With r2SCAN+U+rVV10, we obtain for a triclinic copper oxide Cu11O12(001) slab in P-1 a surface energy σ of 0.40 J/m2. With r2SCAN, we obtain for a monoclinic platinum silicide Pt5Si4(10-1) slab in P2_1/m a surface energy σ of 1.54 J/m2. Calculations on a monoclinic C2O7S(10-1) slab in P2_1 with r2SCAN+rVV10 yield a surface energy σ of 0.12 J/m2. Calculations on the (001) surface of KAl3As2S2 in I-4m2 with r2SCAN+rVV10 (remark: may be polar) yield a surface energy σ of 1.10 J/m2. With r2SCAN, we obtain for the (001) surface of ThSiO4 in I41/a a surface energy σ of 1.08 J/m2. With r2SCAN, we obtain for an orthorhombic rhodium indium gallium telluride Rh3In5GaTe(100) slab in Fmm2 a surface energy σ of 0.91 J/m2. Calculations on a monoclinic AlCu3LiSbO6(100) slab in C2 with r2SCAN yield a surface energy σ of 1.01 J/m2. Calculations on the (301) surface of TlGaTe2 in I4/mcm with r2SCAN+rVV10 yield a surface energy σ of 0.38 J/m2. Calculations on a rhombohedral BeCO3(11-20) slab in R-3 with r2SCAN+rVV10 yield a surface energy σ of 0.63 J/m2. Calculations on a hexagonal hafnium tungsten carbide HfWC2(11-28) slab in P6_3/mmc with r2SCAN yield a surface energy σ of 3.02 J/m2. With r2SCAN, we obtain for the (105) surface of Ti2Au in I4/mmm a surface energy σ of 1.90 J/m2. With r2SCAN, we obtain for a C15 Co2Sc(311) slab a surface energy σ of 2.11 J/m2. Calculations on an orthorhombic La3GeC(210) slab in Pnma with r2SCAN yield a surface energy σ of 0.80 J/m2. With r2SCAN, we obtain for an orthorhombic strontium rhodium oxide SrRhO3(210) slab in Pnma a surface energy σ of 1.29 J/m2. With r2SCAN, we obtain for a cubic cobalt hafnium germanide Co2HfGe(210) slab in Fm-3m a surface energy σ of 2.32 J/m2. Calculations on the (102) surface of TlRh2O4 in Pnma with r2SCAN (remark: perhaps lowered by a distortion) yield a surface energy σ of 0.90 J/m2. Calculations on a tetragonal Hf3SiO8(103) slab in I-42m with r2SCAN yield a surface energy σ of 1.63 J/m2. Calculations on the (110) surface of KMnTe2 in I-4m2 with r2SCAN yield a surface energy σ of 0.08 J/m2. With PBEsol, we obtain for a hexagonal ordered W0.25Mo0.75N(20-21) slab in P6_3mc a surface energy σ of 2.42 J/m2. With r2SCAN, we obtain for a cubic La-Mg-Co compound LaMgCo4(311) slab in F-43m a surface energy σ of 1.22 J/m2. Calculations on a trigonal Cs-Ag compound Cs2Ag(0001) slab in P-3m1 with r2SCAN+rVV10 yield a surface energy σ of 0.10 J/m2. Calculations on a monoclinic AuAgTeS3(10-1) slab in P2_1/m with r2SCAN yield a surface energy σ of 0.22 J/m2. With r2SCAN, we obtain for a tetragonal Fe-Ir compound Fe13Ir3(112) slab in P4/mmm a surface energy σ of 2.68 J/m2. Calculations on an orthorhombic molybdenum oxide MoO3(101) slab in Pnma with r2SCAN+U yield a surface energy σ of 0.21 J/m2. Calculations on the (001) surface of Ca2PdO3 in Immm with r2SCAN yield a surface energy σ of 0.98 J/m2. With r2SCAN, we obtain for the (11-1) surface of Ba24AgN8F23 in P1 (remark: may be polar) a surface energy σ of 0.27 J/m2. With r2SCAN, we obtain for a tetragonal Al2GaIr4RbSi(001) slab in P4/nmm a surface energy σ of 0.06 J/m2. With r2SCAN, we obtain for a cubic palladium antimonide PdSb2(111) slab in Pa-3 a surface energy σ of 0.85 J/m2. With r2SCAN, we obtain for a monoclinic cobalt gallium aluminum oxide CoGaAl2O6(10-1) slab in Pc (no spin) a surface energy σ of 1.80 J/m2. With r2SCAN+rVV10, we obtain for a tetragonal erbium nickel rhodium antimonide Er2NiRhSb2(110) slab in P-4m2 (no spin) a surface energy σ of 1.44 J/m2. With r2SCAN, we obtain for a trigonal Ca2SF2(0001) slab in P-3m1 a surface energy σ of 0.52 J/m2. Calculations on the (211) surface of MgGa2Te4 in I-4 with r2SCAN yield a surface energy σ of 0.40 J/m2.